First-principles data

We ran harmonic transition-state theory on optB88-vdW//rev-vdW-DF2 on the reaction N2H4* → 2 NH2* on Ir(111) precovered with 13.6 F per nm² (1.03 nm² cell) (remark: the same calculation in rev-vdW-DF2 missed its lab check on clean surfaces' barriers; no saddle, and the path may rise further) and found that its log10 of the forward rate constant in s⁻¹ (200 °C) is 6.3, its log10 of the forward rate constant in s⁻¹ (300 °C) is 7.6, its log10 of the forward rate constant in s⁻¹ (400 °C) is 8.6 and its log10 of the backward rate constant in s⁻¹ (300 °C, per site at unit coverages) is 8.9.
When the reaction CCCHCHCCHO* → CCCHCHCCO* + H* on Mo(111) is calculated with harmonic transition-state theory on r2SCAN+rVV10//rev-vdW-DF2 (remark: the same calculation in rev-vdW-DF2 missed its lab check on barriers), the log10 of the forward rate constant in s⁻¹ (200 °C) is 11.1, the log10 of the forward rate constant in s⁻¹ (300 °C) is 11.5, the log10 of the forward rate constant in s⁻¹ (400 °C) is 11.8 and the log10 of the backward rate constant in s⁻¹ (300 °C, per site at unit coverages) is 4.3.
When the decomposition of adsorbed Mo((CH3)3CNH)(NH2) to adsorbed Mo(NH2) and (CH3)3CNH on the (001) surface of β-Mo2N terminated by molybdenum and nitrogen is calculated with harmonic transition-state theory on optB88-vdW//rev-vdW-DF2 (remark: the same calculation in rev-vdW-DF2 missed its lab check on barriers; the program warned about an electronic state), the log10 of the forward rate constant in s⁻¹ (200 °C) is 1.4, the log10 of the forward rate constant in s⁻¹ (300 °C) is 3.4 and the log10 of the forward rate constant in s⁻¹ (400 °C) is 4.8.
When the reaction Ta(N(CH3)2)4(NH)* → Ta(N(CH3)2)4N* + H* on N-terminated ε-TaN(10-11) is calculated with harmonic transition-state theory on rev-vdW-DF2 (remark: this method missed its lab check on barriers), the log10 of the forward rate constant in s⁻¹ (200 °C) is 6.9, the log10 of the forward rate constant in s⁻¹ (300 °C) is 7.9, the log10 of the forward rate constant in s⁻¹ (400 °C) is 8.6 and the log10 of the backward rate constant in s⁻¹ (300 °C, per site at unit coverages) is -1.1.
We ran harmonic transition-state theory on optB88-vdW//rev-vdW-DF2 on the reaction AlH* → Al* + H* on Al/Rh-terminated RhAl(110) (remark: the same calculation in rev-vdW-DF2 missed its lab check on barriers) and found that its log10 of the forward rate constant in s⁻¹ (200 °C) is 9.0, its log10 of the forward rate constant in s⁻¹ (300 °C) is 9.7, its log10 of the forward rate constant in s⁻¹ (400 °C) is 10.2 and its log10 of the backward rate constant in s⁻¹ (300 °C, per site at unit coverages) is 10.2.
When the reaction Rh(acac)(CO)2* → Rh(CH3C(O)CHC(CH2)O)(CO)2* + H* on Rh(111) precovered with 5.1 O per nm² (1.57 nm² cell, acac: acetylacetonate) is calculated with harmonic transition-state theory on r2SCAN+rVV10//rev-vdW-DF2 (remark: the same calculation in rev-vdW-DF2 missed its lab check on clean surfaces' barriers; the slab's lower magnetic state isn't used; may be too fast, as any rise to the separated fragments isn't counted), the log10 of the forward rate constant in s⁻¹ (200 °C) is 9.7, the log10 of the forward rate constant in s⁻¹ (300 °C) is 10.2, the log10 of the forward rate constant in s⁻¹ (400 °C) is 10.5 and the log10 of the reaction probability per collision from the gas (300 °C, if the layer doesn't block it) is 0.0.
We ran harmonic transition-state theory on rev-vdW-DF2 on the reaction CHNH2* → NH2* + CH* on Hf/N-terminated HfN(100) (remark: this method missed its lab check on barriers; the program warned about an electronic state) and found that its log10 of the forward rate constant in s⁻¹ (200 °C) is 4.2, its log10 of the forward rate constant in s⁻¹ (300 °C) is 5.8, its log10 of the forward rate constant in s⁻¹ (400 °C) is 6.9 and its log10 of the backward rate constant in s⁻¹ (300 °C, per site at unit coverages) is -0.1.
We ran harmonic transition-state theory on RPBE//rev-vdW-DF2 on the reaction Ru(EtCp)(dmpd)* → Ru(dmpd)* + (EtCp)* on Ru(0001) (dmpd: 2,4-dimethylpentadienyl) (remark: an adsorbed state has a lower form, perhaps behind a barrier; a lower path, on which other bonds change too, may exist; DFT didn't follow the whole path; the saddle is mainly another motion than the bond's breaking; the reactant is unbound in this method, so this means little) and found that its log10 of the forward rate constant in s⁻¹ (200 °C) is 0.5, its log10 of the forward rate constant in s⁻¹ (300 °C) is 2.5 and its log10 of the forward rate constant in s⁻¹ (400 °C) is 4.0.
When the reaction between adsorbed IrF and adsorbed H giving adsorbed Ir and adsorbed HF on Si-terminated IrSi(011) (indexed with b < a < c) is calculated with harmonic transition-state theory on r2SCAN+rVV10//rev-vdW-DF2 (remark: the same calculation in rev-vdW-DF2 missed its lab check on barriers; the saddle is only one stage's, and another may be higher; DFT didn't follow the whole path), the log10 of the forward rate constant in s⁻¹ (200 °C, per site at unit coverages) is 4.6, the log10 of the forward rate constant in s⁻¹ (300 °C, per site at unit coverages) is 5.9, the log10 of the forward rate constant in s⁻¹ (400 °C, per site at unit coverages) is 6.9 and the log10 of the backward rate constant in s⁻¹ (300 °C, per site at unit coverages) is 12.5.
We ran harmonic transition-state theory on optB88-vdW//rev-vdW-DF2 on the reaction SiF* → F* + Si* on Ni/Si-terminated NiSi(111) (remark: the same calculation in rev-vdW-DF2 missed its lab check on barriers; the surface itself rearranges; only an estimate, as no saddle converged) and found that its log10 of the forward rate constant in s⁻¹ (200 °C) is 2.9, its log10 of the forward rate constant in s⁻¹ (300 °C) is 4.6, its log10 of the forward rate constant in s⁻¹ (400 °C) is 5.8 and its log10 of the backward rate constant in s⁻¹ (300 °C, per site at unit coverages) is 1.1.
When SiO* dissociation to O* and Si* on the Al/Ni-terminated NiAl(110) surface is calculated with harmonic transition-state theory on optB88-vdW//rev-vdW-DF2 (remark: the same calculation in rev-vdW-DF2 missed its lab check on barriers), the log10 of the forward rate constant in s⁻¹ (200 °C) is 7.3, the log10 of the forward rate constant in s⁻¹ (300 °C) is 8.2, the log10 of the forward rate constant in s⁻¹ (400 °C) is 8.9, the log10 of the backward rate constant in s⁻¹ (300 °C, per site at unit coverages) is 9.9 and the log10 of the reaction probability per collision from the gas (300 °C) is 0.0.
When the reaction AlH(N(CH3)2)* → AlH* + N(CH3)2* on Al-terminated θ-CuAl2(001) is calculated with harmonic transition-state theory on RPBE//rev-vdW-DF2 (remark: the surface itself rearranges), the log10 of the forward rate constant in s⁻¹ (200 °C) is 5.1, the log10 of the forward rate constant in s⁻¹ (300 °C) is 6.6, the log10 of the forward rate constant in s⁻¹ (400 °C) is 7.7 and the log10 of the backward rate constant in s⁻¹ (300 °C, per site at unit coverages) is 9.2.
When the reaction HCOOH* + O* → HCOO* + OH* on W(110) is calculated with harmonic transition-state theory on r2SCAN+rVV10//rev-vdW-DF2 (remark: the same calculation in rev-vdW-DF2 missed its lab check on barriers), the log10 of the forward rate constant in s⁻¹ (200 °C, per site at unit coverages) is 9.9, the log10 of the forward rate constant in s⁻¹ (300 °C, per site at unit coverages) is 10.4, the log10 of the forward rate constant in s⁻¹ (400 °C, per site at unit coverages) is 10.8 and the log10 of the backward rate constant in s⁻¹ (300 °C, per site at unit coverages) is 11.6.
When SiF3I* -> SiF3* + I* on δ-Ni2Si(100) with Ni termination, in the b < a < c setting is calculated with harmonic transition-state theory on RPBE//rev-vdW-DF2 (remark: DFT didn't follow the whole path), the log10 of the forward rate constant in s⁻¹ (200 °C) is 7.6, the log10 of the forward rate constant in s⁻¹ (300 °C) is 8.4, the log10 of the forward rate constant in s⁻¹ (400 °C) is 9.0, the log10 of the backward rate constant in s⁻¹ (300 °C, per site at unit coverages) is -2.7 and the log10 of the reaction probability per collision from the gas (300 °C) is -7.5.
When *CF3C(O)2CHC(O)CF2O → *CF2C(O)CHC(CF3)(O)O + *O over Cu(111) is calculated with harmonic transition-state theory on optB88-vdW//rev-vdW-DF2 (remark: the same calculation in rev-vdW-DF2 missed its lab check on barriers), the log10 of the forward rate constant in s⁻¹ (200 °C) is -3.0, the log10 of the forward rate constant in s⁻¹ (300 °C) is -0.2, the log10 of the forward rate constant in s⁻¹ (400 °C) is 1.8 and the log10 of the backward rate constant in s⁻¹ (300 °C, per site at unit coverages) is 9.5.
When CCCC* → 2 C2* on Al-terminated RuAl(100) is calculated with harmonic transition-state theory on optB88-vdW//rev-vdW-DF2 (remark: the same calculation in rev-vdW-DF2 missed its lab check on barriers), the log10 of the forward rate constant in s⁻¹ (200 °C) is 7.2, the log10 of the forward rate constant in s⁻¹ (300 °C) is 8.2, the log10 of the forward rate constant in s⁻¹ (400 °C) is 8.9 and the log10 of the backward rate constant in s⁻¹ (300 °C, per site at unit coverages) is 7.2.